{"formula": "pristine molybdenum (110) substrate", "case": "Br atom (in BrSi; bonded to Si) of reacted SiBr4 (split into BrSi (on Mo) and 3 × Br (on Mo)), coverage = 0.89/nm2", "xc": "r2SCAN on r2SCAN+rVV10 geometries", "remark": "other products may be lower", "Bader charge of Br (ground state) [e]": -0.68}
{"formula": "(11̄02) face of alpha-phase Al₂O₃, hydroxylated to 4.1 terminally bound and 4.1 bridge-bonded OH per nm²", "case": "surface Al atom (bonded to 5 O, and to O of the adsorbate; 1.7 Å below the adsorbate-free surface's top heavy atom) beside intact adsorbed MeOH, coverage = 0.82/nm2", "xc": "HSE06 ΔSCF on r2SCAN+rVV10 geometries", "remark": "its calibration, in a metal, may not carry over", "core-level Al 2p3/2 binding energy (from the vacuum level of the adsorbate-free surface, calibrated to one measured line) [eV]": 79.15}
{"formula": "monoclinic ZrO₂", "sg": "P2₁/c", "case": "Hf at the Zr position adjacent to Si at the Zr position, charge 0, C1 symmetry, local vibrational mode: the highest of 3, mainly a stretch of O-Si", "xc": "DFT (r2SCAN)", "remark": "its lab check passed, but had no case like this; the structure may be metastable in r2SCAN", "harmonic wavenumber [cm-1]": 905, "harmonic wavenumber (³⁰Si in place of ²⁸Si at the defect's Si) [cm-1]": 896, "harmonic wavenumber (¹⁸O in place of ¹⁶O at an O 1.64 Å from the defect's Si) [cm-1]": 879}
{"formula": "tetragonal GeO₂", "case": "C at the O position", "xc": "DD-RSH-CAM", "remark": "an unsure finite-size correction; the host's gap may be too wide", "transition level above valence band (+6/+4) [eV]": 2.61, "transition level below conduction band (+6/+4) [eV]": 2.59}
{"formula": "Ge(100)-(2×1), with one H on each dimer atom, after replacing 3.1 H per nm² by Br", "case": "reaction H(surface) + 1/2 Br2(g) → Br(surface) + 1/2 H2(g), 1.28 nm² cell", "xc": "RPBE//r2SCAN+rVV10", "remark": "r2SCAN+rVV10 missed its lab check on metals", "mean reaction energy (from zero up to this coverage) [eV]": -1.16}
{"formula": "clean Si(111)-2×2 with adatoms", "case": "reaction SbCl3(g) → SbCl2* + Cl* (dissociative adsorption; SbCl2 goes to the Si rest atom and Cl to the Si adatom) at an adatom and the nearest rest atom (bare Si and bare Si), 1.54 nm² cell", "xc": "RPBE//r2SCAN+rVV10", "remark": "not checked against measurements; other bonds change too", "reaction energy (from the separated reactants to the product) [eV]": -1.09}
{"formula": "oxygen vacancy near the Al₂O₃/Al₀.₂₅Ga₀.₇₅N(0001) interface", "case": "4.8 Å into the amorphous Al2O3 from interface 1, the Ga face, (0001), of Al0.25Ga0.75N against Al2O3, total charge +2, reaction: H in the O vacancy + H on a nearby anion → the vacancy + H2", "xc": "r2SCAN + transition-state theory with a kT/h prefactor", "remark": "one path at one site in one model; not checked against measurements", "log10 of the zero-point-corrected forward rate per second (at 125 °C)": 1.5, "log10 of the zero-point-corrected forward rate per second (at 400 °C)": 6.4, "log10 of the zero-point-corrected reverse rate per second (at 125 °C)": 10.2, "log10 of the zero-point-corrected reverse rate per second (at 400 °C)": 11.5}
{"formula": "SiO₂(101) (α-cristobalite) with 4.9 single silanols/nm², post-modified with 0.6 HCl/nm²", "case": "recoil ejection of SiCl from the surface, 1.63 nm² cell, 0 K, initial velocity along the outward normal given to the whole SiCl unit, which is anchored by 3 Si-O bonds and whose Si sits 3.51 Å below the top atom", "xc": "RPBE on r2SCAN geometries", "remark": "not checked against measurements", "frozen-atom removal energy (to take neutral SiCl far away with every atom frozen) [eV]": 14.36}
{"formula": "reaction SiH₃N(CH₃)₂* → SiH₂N(CH₃)₂* + H* on Si-terminated CoSi₂(111) precovered with 0.7 iPr-dad per nm²", "case": "1.49 nm² cell, iPr-dad: 1,4-diisopropyl-1,4-diazabutadiene", "xc": "harmonic transition-state theory on r2SCAN+rVV10//rev-vdW-DF2", "remark": "the same calculation in rev-vdW-DF2 missed its lab check on clean surfaces' barriers; it may split as it lands; the saddle is mainly another motion than the bond's breaking; may be too fast, as any rise to the separated fragments isn't counted", "log10 of the forward rate constant in s⁻¹ (200 °C)": 7.4, "log10 of the forward rate constant in s⁻¹ (300 °C)": 8.3, "log10 of the forward rate constant in s⁻¹ (400 °C)": 8.9}
{"formula": "pristine (111) facet of Ni", "case": "ordered monolayer of the carboxylic acid C3H6O2 (R-COOH → RCOO* + ½ H2, R = ethyl), grafting density 3.85 molecules/nm², 1 per simulation cell", "xc": "BEEF-vdW on rev-vdW-DF2 geometries", "remark": "not checked against measurements", "reaction energy per molecule (from the uncoated surface and the gas, negative if favourable) [eV]": -0.67, "work function of the uncoated surface [eV]": 5.28}
{"formula": "aqueous-phase peracetic acid oxidation of the Ge-Si bond in a GeH₂F-SiH₃ cluster representing SiGe", "case": "3 extra explicit H2O, [etchant] = 1 M, multistep oxidation pathway", "xc": "ωB97M-V/SMD//B3LYP-D4", "remark": "this method missed its lab check; ωB97M-V's barriers for Ge and SiGe are far above those from measured etch rates", "Gibbs energy barrier at 25 °C (largest rise from the reactants or any minimum reached first) [kJ/mol]": 91.7, "log10 of the Eyring rate per bond in s⁻¹ (25 °C, 1 mol/L of etchant)": -3.3, "log10 of the second-order Eyring rate constant per bond in L mol⁻¹ s⁻¹ (25 °C, dilute limit)": -3.3}
{"formula": "gaseous [MgBr2]2", "case": "name: magnesium dibromide dimer", "xc": "G0W0@ωB97X-D3(BJ)//ωB97X-D3(BJ)", "remark": "not checked against measurements", "binding energy of occupied level 2 (counted from the highest, with levels of like energy grouped) [eV]": 11.6, "binding energy of occupied level 3 (counted from the highest, with levels of like energy grouped) [eV]": 12.2, "binding energy of occupied level 4 (counted from the highest, with levels of like energy grouped) [eV]": 12.5, "binding energy of occupied level 5 (counted from the highest, with levels of like energy grouped) [eV]": 13.0, "binding energy of occupied level 6 (counted from the highest, with levels of like energy grouped) [eV]": 13.6, "binding energy of occupied level 7 (counted from the highest, with levels of like energy grouped) [eV]": 14.2}
{"formula": "rutile (TiO₂)", "case": "Cr at the Ti position, charge 0, spin 1, about C2 symmetry, nucleus: O with 2 Ti at 1.90 to 1.91 Å and 1 Cr at 2.08 Å, 2.08 Å from the atom with the most spin", "xc": "PBEsol on HSE06 geometries", "isotropic ¹⁷O hyperfine coupling a [MHz]": 1.64, "axial ¹⁷O hyperfine coupling b (A∥ = a + 2b) [MHz]": 0.55, "quadrupole coupling eQVzz/h of ¹⁷O [MHz]": -2.12, "net spin on the atom (in its Voronoi cell) [electrons]": -0.002}
{"formula": "bixbyite In2O3", "sg": "Ia-3", "case": "C on O's site next to Zn on In's site, charge +3, on the In site with 6 O at 2.13 to 2.23 Å", "xc": "DFT (r2SCAN)", "remark": "such values missed their lab check", "initial-state O 1s binding-energy shift from the perfect crystal (one atom 2.2 Å from the defect's centre) [eV]": 2.79, "initial-state O 1s binding-energy shift from the perfect crystal (mean over 2 atoms 2.3 Å from the defect's centre, the lower in value of 2 sorts there) [eV]": 1.42, "initial-state O 1s binding-energy shift from the perfect crystal (one atom 2.3 Å from the defect's centre, the higher in value of 2 sorts there) [eV]": 2.72, "initial-state O 1s binding-energy shift from the perfect crystal (one atom 2.9 Å from the defect's centre) [eV]": 0.83, "initial-state O 1s binding-energy shift from the perfect crystal (one atom 3.3 Å from the defect's centre, the lower in value of 2 sorts there) [eV]": 1.24, "initial-state O 1s binding-energy shift from the perfect crystal (one atom 3.3 Å from the defect's centre, the higher in value of 2 sorts there) [eV]": 1.38}
{"formula": "β-Si₃N₄(0001) with 6.0 NH₂/nm² and 6.0 NH/nm²", "case": "band of the symmetric N-H stretch of weakly hydrogen-bonded NH2 bonded to Hf and Si (one mode per cell) at the reacting site after the step N-Hf(NH2)(NEtMe)2* + NH3 → N-Hf(NH2)2(NEtMe)* + HNEtMe (earlier: Hf(NEtMe)4 binds at N-H and loses NEtMe as HNEtMe, then NH3 replaces the grafted group's NEtMe with NH2, releasing HNEtMe), in-plane cell area of 1.5 nm²", "xc": "rev-vdW-DF2", "remark": "such values missed their lab check in r2SCAN+rVV10; the product may have lower forms", "harmonic wavenumber [cm-1]": 3346}
{"formula": "CuAl2", "sg": "I4/mcm", "case": "free-standing 1.12 nm thick (101) film, 18 atomic layers, both faces Al-terminated and cut 0.34 Å above the next Cu layer, with 4.3 F atoms/nm² adsorbed in an ordered layer on the top face, 300 K, current along [1-1-1]", "xc": "PBEsol on rescaled r2SCAN geometries", "remark": "not checked against measurements", "ballistic conductance per width (Fermi level shifted by -0.2 eV) [G₀/nm]": 7.96, "ballistic conductance per width (Fermi level shifted by -0.1 eV) [G₀/nm]": 7.38, "ballistic conductance per width (Fermi level shifted by +0.1 eV) [G₀/nm]": 6.68, "ballistic conductance per width (Fermi level shifted by +0.2 eV) [G₀/nm]": 6.73}
{"formula": "wurtzite GaN", "sg": "P63mc", "case": "Os on Ga's site, charge 0, spin 1/2, about Cs symmetry, nucleus: Ga with 4 N at 1.92 to 1.95 Å, 3.36 Å from the atom with the most spin, mean of 2 alike", "xc": "hybrid DFT (HSE06)", "remark": "the isotropic part lacks core polarization", "isotropic ⁶⁹Ga hyperfine coupling a [MHz]": 113, "axial ⁶⁹Ga hyperfine coupling b (A∥ = a + 2b) [MHz]": 4.99}
{"formula": "aqueous conversion of [Ce(C3H2O4)3(H2O)2]³⁻ (distorted square antiprismatic, doublet, ligand bound by 6 carboxyl O) to [Ce(C3H2O4)3]³⁻ (octahedral, doublet, ligand bound by 6 carboxyl O)", "case": "balanced by liquid water; ligand, in any protonation state: malonate", "xc": "ωB97M-V/SMD//B3LYP-D4 with no outer waters", "remark": "not checked against measurements", "standard Gibbs energy change at 25 °C [kJ/mol]": 2.5}
{"formula": "cubic AlOs", "sg": "Pm3̄m", "case": "K at the Al position", "xc": "PBEsol on r2SCAN geometries", "remark": "not checked against measurements", "solution energy (against bulk K and bulk Al) [eV]": 8.25}
{"formula": "cubic Rh", "sg": "Fm3̄m", "case": "crystal surface cut parallel to the (11 9 1̄) plane, stepped surface with (110) terraces, unreconstructed", "xc": "LDA on rescaled PBEsol geometries", "remark": "not checked against measurements", "surface energy [J/m2]": 3.16}
{"formula": "HfZrO4", "sg": "Pc", "case": "Ta on Hf's site next to interstitial H, net spin 0 μB at charge -2 and 1 μB at charge -3", "xc": "HISS", "mass-weighted displacement ΔQ between the charge states (-2/-3) [amu^½ Å]": 2.37, "largest displacement of an atom between the charge states (-2/-3) [Å]": 0.20}
{"formula": "amorphous In-Ga-Zn oxide (In:Ga:Zn = 1:3:2)", "case": "Ga atom (bonded to 4 O at 1.83 to 1.86 Å), defect-free, quenched sample 8", "xc": "DFT (r2SCAN)", "remark": "such values missed their lab check; a learned potential made the glass", "quadrupole coupling C_Q of ⁷¹Ga [MHz]": 10.6, "field-gradient asymmetry η": 0.77}
{"formula": "amorphous InGaZnO_x (In/Ga/Zn molar ratio 2/1/3)", "case": "Zn atom (neighbours O at 1.92, 2.09 and 2.13 Å; H at 1.54 Å; nearest metal Zn at 3.04 Å; 1.54 Å from the defect) at an O vacancy with one H 3.6 Å away (charge -1; as H on metal; the missing O was bonded to 1 In, 2 Ga and 1 Zn; the metals nearest to the vacant site are Ga at 1.3 Å, In at 1.7 Å, Zn at 2.7 Å, Ga at 3.1 Å and Zn at 3.3 Å)", "xc": "LAK ΔSCF on r2SCAN geometries", "remark": "not checked against measurements; a learned potential made the glass; metals trap two of the electrons, and in HSE06 such forms are almost never as stable as charge +1; without the cell's charged background, about 0.2 eV higher per unit of positive charge", "core-level Zn 2p binding-energy shift (relative to its element's mean in the defect-free film) [eV]": -0.10}
{"formula": "reaction C6H6* → cyclo[CCHCHCHCHCH]* + H* on Si-terminated Mo3Si(110) precovered with 17.7 Si per nm²", "case": "in-plane cell area 1.35 nm²", "xc": "harmonic transition-state theory on rev-vdW-DF2", "remark": "this method missed its lab check on clean surfaces' barriers; the search may have missed a lower arrangement of the layer", "log10 of the forward rate constant in s⁻¹ (200 °C)": 2.1, "log10 of the forward rate constant in s⁻¹ (300 °C)": 3.8, "log10 of the forward rate constant in s⁻¹ (400 °C)": 5.0, "log10 of the reaction probability per collision from the gas (300 °C)": -6.2}
{"formula": "polar orthorhombic (Pca21) HfO₂ with La on 6.25% of the cation sites and compensating vacancies on 1.56% of the O sites, with the dopants filling adjacent cation planes in turn, normal to the polar phase's b axis", "case": "relaxed lattice, Hf₃₀La₂O₆₃ simulation cell", "xc": "r2SCAN+rVV10", "effective coordination number of La": 6.8, "mean bond length of La [Å]": 2.401, "effective coordination number of Hf": 6.6, "mean bond length of Hf [Å]": 2.129, "effective coordination number of O": 3.3, "mean bond length of O [Å]": 2.134}
{"formula": "monoclinic P21/c ZrO₂ with 12.5% cation-site Ga doping and 3.12% of O sites vacant for charge compensation", "case": "epitaxially strained to the (001) plane of the polar phase at 0% biaxial strain, in its own lowest-energy orientation, single Zr₂₈Ga₄O₆₂ SQS", "xc": "DFT (PBEsol)", "remark": "not checked against measurements; the polar phase is strongly distorted", "energy relative to the polar Pca21 film [meV per formula unit]": -22.4}
{"formula": "rhombohedral TiBaO₃", "case": "W interstitial defect", "xc": "r2SCAN with HSE06 band edges", "remark": "a lower state may be missing; an unsure finite-size correction; the guest may have taken a host atom's site", "zero phonon line (hole capture at charge +5) [eV]": 2.13, "relaxation energy (hole capture at charge +5) [eV]": 0.60, "emission width at 300 K (hole capture at charge +5) [eV]": 0.52}
{"formula": "cubic Zn₇MgSe₈", "sg": "F4̄3m", "case": "Cu at the Mg position, atomically ordered alloy", "xc": "r2SCAN with HSE06 band edges + a polaron self-interaction correction", "remark": "this method missed its lab check on levels", "zero phonon line (electron capture at charge 0) [eV]": 1.22, "relaxation energy (electron capture at charge 0) [eV]": 0.19, "mean phonon energy (electron capture at charge 0) [meV]": 23, "lower bound on the Huang Rhys factor (electron capture at charge 0)": 8.2, "classical barrier to nonradiative capture (electron capture at charge 0) [eV]": 1.41, "emission width at 300 K (electron capture at charge 0) [eV]": 0.24}
{"formula": "pristine platinum (111) substrate", "case": "N atom (bonded to 2 C and Si, and to Pt of the surface) of intact adsorbed SiMe3(NMe2), coverage = 0.94/nm2", "xc": "PBEsol ΔSCF on r2SCAN+rVV10 geometries", "remark": "its lab check passed, but had no case like this", "core-level N 1s binding energy (from the Fermi level, calibrated to one measured line) [eV]": 399.01}
{"formula": "hexagonal La₂O₃", "case": "Si at the La position adjacent to a vacancy on the O sublattice, O site (4 × La, 2.37–2.45 Å), q = +1", "xc": "DFT (r2SCAN)", "remark": "such values missed their lab check, which had only other elements", "initial-state La 3d binding-energy shift from the perfect crystal (one atom 2.8 Å from the defect's centre) [eV]": 0.09, "initial-state La 3d binding-energy shift from the perfect crystal (mean over 2 atoms 3.1 Å from the defect's centre) [eV]": 0.20, "initial-state La 3d binding-energy shift from the perfect crystal (mean over 3 atoms 3.9 Å from the defect's centre) [eV]": 0.16, "initial-state La 3d binding-energy shift from the perfect crystal (mean over 2 atoms 4.0 Å from the defect's centre) [eV]": 0.28, "initial-state La 3d binding-energy shift from the perfect crystal (mean over 2 atoms 5.6 Å from the defect's centre) [eV]": -0.27}
{"formula": "S penetration into Ti₅Si₃(0001) (Si/Ti termination)", "case": "2.1 × 10¹⁴ S atoms/cm², migration from the most favorable site no deeper than 2.15 Å to the most favorable one 2.15–4.3 Å deep", "xc": "RPBE on rescaled rev-vdW-DF2 geometries", "remark": "not checked against measurements", "overall barrier (without zero-point energy) [eV]": 3.47}
{"formula": "water-induced Si–O bond scission in aqueous Si(OH)₂F-OSiH₃ (a molecular model of SiO₂)", "case": "no additional explicit H2O molecules, 1 mol/L etchant, associative route", "xc": "ωB97M-V/SMD//B3LYP-D4", "remark": "this method missed its lab check", "Gibbs energy barrier at 25 °C (largest rise from the reactants or any minimum reached first) [kJ/mol]": 125.7, "log10 of the Eyring rate per bond in s⁻¹ (25 °C, in pure water)": -9.2}